DFT results

Compound	Space group	Case	Method	Change of the net moment by a vacancy [μB]
rock-salt HfN	Fm-3m	neutral Hf vacancy	DFT (r2SCAN)	0.00
Sr2Ag2In	C2/c	neutral Sr vacancy	DFT (r2SCAN)	0.00
ordered Sr0.75Ca0.25Ag	Pm, #6	neutral Sr-site vacancy (V_Sr)	DFT (r2SCAN)	0.00
Ag2CdGeTe4	I-4	neutral Te vacancy	r²SCAN+rVV10	0.00